1. Ga-site vacancy with 3 H atoms added, near the interface of Al2O3 on (0001) GaN, d = 0.8 Å into GaN, interface 1: Ga-polar GaN(0001)/Al2O3: r2SCAN (remark: one site in one model; the defect moves or rebonds away from this site; includes a wider rearrangement of the stack; not checked against measurements) binding energy (positive if bound) relative to 3 separate atoms of interstitial H 5.1 Å into the GaN (Fermi level at the VBM of GaN) 3.06 eV
2. initially clean Ir(100) after adsorption of 13.6 N atoms per nm², reaction N(g) → N(surface), 1.18 nm² supercell: rev-vdW-DF2//r2SCAN+rVV10 (remark: r2SCAN+rVV10 missed its lab check; a rebuilt layer, which a real surface needn't reach) mean reaction energy (from zero up to this coverage) -4.79 eV
3. amorphous In-Ga oxide (In:Ga = 1:5), Ga atom (bonded to 5 O; to 4 O without the defect; 3.76 Å from the defect) at an O vacancy (charge +2; the missing O was bonded to 1 In and 2 Ga; nearest metals Ga at 2.5 Å, In at 2.7 Å, In at 3.4 Å, Ga at 3.6 Å and Ga at 3.7 Å): r2SCAN (remark: not checked against measurements; a learned potential made the glass; includes a lasting rearrangement of the glass; without the cell's charged background, about 0.2 eV higher per unit of positive charge; with the core hole its sign may differ) initial-state Ga 1s binding-energy shift (relative to its element's mean in the defect-free film) 0.35 eV, initial-state Ga 1s binding-energy shift (relative to the same atom without the defect) 0.02 eV
4. clean bixbyite In2O3(111) surface, surface In atom (bonded to 5 O, and to I of the adsorbate; 0.8 Å below the adsorbate-free surface's top heavy atom) beside reacted SiH2I2 (split into H2ISi (on O) and I (on In)), θ = 0.56 nm⁻²: PBEsol ΔSCF on r2SCAN+rVV10 geometries (remark: its lab check passed, but had no case like this; other products may be lower) core-level In 3d5/2 binding-energy shift (relative to the substrate's own line) -0.12 eV
5. orthorhombic MoN (molybdenum mononitride) in No. 62, Mg impurity, rich limits from the elemental reference phases or the onset of spontaneous vacancy formation, neglecting secondary compound phases: r2SCAN (remark: this method missed its lab check; the perfect host can distort, which makes this less sure; this route is in doubt) equilibrium activation energy of diffusion by Mo vacancies, from its most stable site (Mo-rich) 3.57 eV, equilibrium activation energy of diffusion by Mo vacancies, from its most stable site (N-rich) 2.55 eV
6. gaseous Hf(NMe2)3(NSi2H6), name: tris(dimethylamido)(disilylamido)hafnium: ωB97M-V without VV10//ωB97X-D3(BJ) (remark: not checked against measurements) mean static electronic polarizability 30.4 Å³
7. otherwise clean GaAs(001)-β2(2×4), reaction H2(g) + CH3* → H* + CH4(g) (exchange with a surface group; the molecule's H atom bonds to the surface group's C atom, and the rest of the molecule stays on the surface) at a surface Ga atom at the trench's edge, a neighbouring As bears H, 2.55 nm² cell: ωB97M-V//r2SCAN+rVV10 (remark: not checked against measurements) activation barrier (from the adsorbed state) 1.75 eV, transition-state energy (relative to the separated reactants) 1.62 eV, reverse barrier (from the adsorbed products) 1.67 eV, overall barrier (largest rise from any state to a later one, desorption included) 1.75 eV
8. monoclinic hafnium oxide in No. 14, Nb substituting for Hf next to S substituting for O, charge -1, spin 1, on the O site with 3 Hf at a mean 2.08 Å, about C1 symmetry, nucleus: S with 1 Nb at 2.34 Å, 3 Hf at 2.37 to 3.06 Å and 1 O at 2.69 Å, part of the defect, 2.34 Å from the atom with the most spin: DD-PBE0 on HSE06 geometries (remark: the isotropic part lacks core polarization) isotropic ³³S hyperfine coupling a -5.53 MHz, axial ³³S hyperfine coupling b (A∥ = a + 2b) -0.76 MHz